Simulation summary

According to RPBE//rev-vdW-DF2, the reaction MoO2Cl2* + Si* → MoO2Cl* + SiCl* on Mo(321) precovered with 5.4 Si per nm² (1.11 nm² cell) (remark: the barrier may be too low, as DFT didn't follow the whole path) has a difference in gas-referenced transition-state energy between the covered and clean surfaces (covered − clean) of 3.06 eV.
At the rev-vdW-DF2 level, the reaction Rh(CH2CHCH2)(CO)2* → Rh(CH2CHCH2)(CO)* + CO* on Rh(211) precovered with 11.2 H per nm² (1.07 nm² cell) (remark: this method missed its lab check on clean surfaces' barriers; it binds differently on the clean surface) shows a difference in gas-referenced transition-state energy between the covered and clean surfaces (covered − clean) of 1.06 eV.
At the RPBE//rev-vdW-DF2 level, HCOOH* → HCOO* + H* on Ru(0001) with 1.9 nm⁻² of preadsorbed 1,3-cyclohexadiene (1.59 nm² cell, chd: 1,3-cyclohexadiene) (remark: the clean surface's cell may differ in width) shows a difference in gas-referenced transition-state energy between the covered and clean surfaces (covered − clean) of 0.13 eV.